Simulation summary

Measurements on Se (amorphous, glassy) find a refractive index of 2.98 (at 589.3 nm). According to DSH, Se [Cmcm] has an absorption edge at α = 10 μm⁻¹ of 2.188 eV, a reflectance (589 nm) of 35.15 %, an index of refraction n for 589 nm light of 3.884, an imaginary part of the refractive index at 589 nm of 0.325, an index of refraction n for 193 nm light of 1.624 and an imaginary part of the refractive index at 193 nm of 0.873.
Experiment gives unstrained BiFeO3 (R3c) an ordered moment of 3.8 μB (for Fe, approximate). At the mTASK level, R-phase BiFeO3 (+2% (11-20) biaxial strain) shows a maximum site-projected spin moment of 4.184 μB.
According to DFT-LDA, tetragonal In8P7Sb [P-4m2, No. 115] (remark: doubtful: the gap is so narrow that the bands may be inverted) has an electron effective mass of 0.02 m₀.
At the HSE level, CsK2RhO2 [I4/mmm] (+1% biaxial strain in the (001) plane) shows a computed VBM–CBM gap of 2.69 eV.
According to r2SCAN+D3(BJ), monoclinic PSeCl [P21/m, No. 11] (remark: doubtful: it relaxed to a cell whose proportions differ from the given one's by over 8%) has a formation energy from the elements of -0.24 eV per atom.
According to PET-OMat-S (machine-learned potential), SrMg2Cd2 [I4/mmm] has a lowest ω_opt(Γ) (< 0 if imaginary) of 73.67 cm⁻¹.
At the MACE-MPA-0 (machine-learned potential) level, BaMgSi [P63/mmc] (remark: without LO-TO splitting) shows a highest-frequency Γ mode without LO–TO splitting of 276 cm⁻¹.
According to GGA-PBEsol, orthorhombic Cd2AlNS2 [Cmc21, No. 36] (at the lattice parameters of Zn2AlNS2) has a mh* (harmonic average over directions) of 0.578 m₀.